DFT results

## Dy4GeSe3 [I4/mmm]
r2SCAN results
elongation of the equilibrium crystal shape: 1.05
flatness of the Wulff polyhedron: 1
⟨γ⟩_Wulff: 0.69 J/m^2
formation energy of a 5-nanometer particle: -1.736 eV/atom
equilibrium crystal shape (ECS) sphericity Ψ: 0.81
proportion of the equilibrium crystal habit covered by {001} faces: 32 %

## Y13Cd2 [P-1]
r2SCAN+rVV10 results
elongation of the equilibrium crystal shape: 1.03
flatness of the Wulff polyhedron: 1.01
Wulff area ratio A_{hkl}/A_total for the dominant form: 12 %
⟨γ⟩_Wulff: 1.12 J/m^2
formation energy of a 5-nanometer particle: 0.221 eV/atom
equilibrium crystal shape (ECS) sphericity Ψ: 0.95

## Hf2CN [R-3m]
r2SCAN+rVV10 results
elongation of the equilibrium crystal shape: 1
flatness of the Wulff polyhedron: 1.006
Wulff area ratio A_{hkl}/A_total for the dominant form: 98 %
⟨γ⟩_Wulff: 2.05 J/m^2
formation energy of a 5-nanometer particle: -1.395 eV/atom
equilibrium crystal shape (ECS) sphericity Ψ: 0.81

## β-chromium phosphate
r2SCAN+U results
elongation of the equilibrium crystal shape: 1.16
flatness of the Wulff polyhedron: 1.2
Wulff area ratio A_{hkl}/A_total for the dominant form: 50 %
⟨γ⟩_Wulff: 1.12 J/m^2
formation energy of a 5-nanometer particle: -2.370 eV/atom
equilibrium crystal shape (ECS) sphericity Ψ: 0.90

## Ca2HfO4 [Pbam]
r2SCAN+rVV10 results
elongation of the equilibrium crystal shape: 1.23
flatness of the Wulff polyhedron: 1.01
Wulff area ratio A_{hkl}/A_total for the dominant form: 30 %
⟨γ⟩_Wulff: 1.41 J/m^2
formation energy of a 5-nanometer particle: -3.435 eV/atom
equilibrium crystal shape (ECS) sphericity Ψ: 0.924

## Cu2GaBSe4 [I-4]
r2SCAN+rVV10 results
elongation of the equilibrium crystal shape: 1.17
flatness of the Wulff polyhedron: 1
Wulff area ratio A_{hkl}/A_total for the dominant form: 40 %
⟨γ⟩_Wulff: 0.559 J/m^2
formation energy of a 5-nanometer particle: -0.280 eV/atom
equilibrium crystal shape (ECS) sphericity Ψ: 0.93

## LaFeIrSi2 [I-4m2]
r2SCAN results
elongation of the equilibrium crystal shape: 1
flatness of the Wulff polyhedron: 1.275
Wulff area ratio A_{hkl}/A_total for the dominant form: 41 %
⟨γ⟩_Wulff: 1.53 J/m^2
formation energy of a 5-nanometer particle: -0.591 eV/atom
equilibrium crystal shape (ECS) sphericity Ψ: 0.95

## Ca4In2O [I41/amd]
r2SCAN+rVV10 results
elongation of the equilibrium crystal shape: 1.02
flatness of the Wulff polyhedron: 1
Wulff area ratio A_{hkl}/A_total for the dominant form: 30 %
⟨γ⟩_Wulff: 0.87 J/m^2
formation energy of a 5-nanometer particle: -1.134 eV/atom
equilibrium crystal shape (ECS) sphericity Ψ: 0.96

## In3Se4 [R-3m]
r2SCAN+rVV10 results
elongation of the equilibrium crystal shape: 1
flatness of the Wulff polyhedron: 3.03
Wulff area ratio A_{hkl}/A_total for the dominant form: 61 %
⟨γ⟩_Wulff: 0.28 J/m^2
formation energy of a 5-nanometer particle: -0.586 eV/atom
equilibrium crystal shape (ECS) sphericity Ψ: 0.73

## Pd5GeSb [P4/mmm]
r2SCAN+rVV10 results
elongation of the equilibrium crystal shape: 1
flatness of the Wulff polyhedron: 1.017
Wulff area ratio A_{hkl}/A_total for the dominant form: 34 %
⟨γ⟩_Wulff: 1.55 J/m^2
formation energy of a 5-nanometer particle: -0.270 eV/atom
equilibrium crystal shape (ECS) sphericity Ψ: 0.97

## CsSc3Te4 [P63/mmc]
r2SCAN+rVV10 results
remark: with most of the surface rearranged
elongation of the equilibrium crystal shape: 1
flatness of the Wulff polyhedron: 1.19
⟨γ⟩_Wulff: 0.56 J/m^2
formation energy of a 5-nanometer particle: -1.254 eV/atom
equilibrium crystal shape (ECS) sphericity Ψ: 0.93

## Y2Tc3Si4 [P21/c]
r2SCAN results
elongation of the equilibrium crystal shape: 1.02
flatness of the Wulff polyhedron: 1.12
Wulff area ratio A_{hkl}/A_total for the dominant form: 21 %
⟨γ⟩_Wulff: 1.741 J/m^2
formation energy of a 5-nanometer particle: -0.534 eV/atom
equilibrium crystal shape (ECS) sphericity Ψ: 0.95